Computed values

When Mg2Pd3Sb in P-3m1 is calculated with r²SCAN+D3(BJ), the density of states N(E) averaged over approximately E_F ± 0.2 eV is 0.332 states/eV per atom.